double perovskite WCoCa2O6 was studied in r2SCAN+U shifted to the HSE06 gap, where its n(0) equals 2.15, its optical permittivity ε_opt equals 4.63, its 589 nm refractive index equals 2.23, its Δn(λ → ∞) equals 0.030, its birefringence value (Δn) at λ = 589 nm equals 0.037 and its Abbe number (νd) equals 20.

Within r2SCAN shifted to the HSE06 gap, IrSrF5 (C2/c) is found to have a n(0) of 1.57, an optical permittivity ε_opt of 2.46, a 589 nm refractive index of 1.60, a Δn(λ → ∞) of 0.098, a birefringence value (Δn) at λ = 589 nm of 0.140 and an Abbe number (νd) of 25.